| Formula | Space group | System | Functional | Remark | Result |
|---|---|---|---|---|---|
| gaseous MoFCl2 | - | name: dichlorofluoromolybdenum | G0W0@ωB97X-D3(BJ)//ωB97X-D3(BJ) | not checked against measurements | binding energy of occupied level 13 counted down from the HOMO, degenerate levels counted once 16.1 eV; binding energy of occupied level 14 counted down from the HOMO, degenerate levels counted once 16.4 eV; binding energy of occupied level 15 counted down from the HOMO, degenerate levels counted once 25.0 eV; binding energy of occupied level 16 counted down from the HOMO, degenerate levels counted once 36.1 eV |
| Ta2C | P-3m1 | Rh migration by the interstitial mechanism | DFT (r2SCAN) | not checked against measurements | migration energy in the (001) plane 3.32 eV; upper-bound activation energy for migration in three dimensions 3.94 eV; solution energy at the highest saddle point, relative to bulk Rh 8.57 eV |
| wurtzite GaN | P6_3mc, #186 | S–Cd complex (S_N–Cd_Ga), charge +1, spin 1/2, about C1 symmetry, nucleus: Cd with 3 N at 2.10 to 2.21 Å and 1 S at 2.40 Å, part of the defect, 2.21 Å from the atom with the most spin | r2SCAN on HSE06 geometries | the isotropic part lacks core polarization | ¹¹¹Cd isotropic hyperfine coupling constant 255 MHz; anisotropic ¹¹¹Cd hyperfine coupling constant b (A∥ = a + 2b) -28.2 MHz |
| clean Cu(110) | - | ordered monolayer of the carboxylic acid C13H26O2 (R-COOH → RCOO* + ½ H2, R = dodecyl), coverage 3.72 molecules nm⁻², 1 per surface cell | rev-vdW-DF2 | this kind of calculation missed its lab check; such tilts were far too large | chain tilt angle from the surface normal 48 ° |